Computed values

Hf2TiIrO8 (space group C2/m)
functional: PET-OMat-S (machine-learned potential)
volume per atom: 12 A^3/atom

monoclinic C12H16CdN2S8 (space group C2/m)
functional: r²SCAN+rVV10
volume per atom: 13 A^3/atom